Calculated properties

ferroelectric orthorhombic HfO₂, indium substituting for hafnium, charge 0, spin 1/2, about C1 symmetry, nucleus: Hf with 7 O at 2.09 to 2.24 Å, 3.54 Å from the atom with the most spin | hybrid DFT (HSE06) (remark: a lower, rearranged state exists; the electron may be partly the host's own; the isotropic part lacks core polarization) | principal ¹⁷⁷Hf hyperfine value (smallest in size) -11.4 MHz | principal ¹⁷⁷Hf hyperfine value (middle in size) -11.8 MHz | principal ¹⁷⁷Hf hyperfine value (largest in size) -12.7 MHz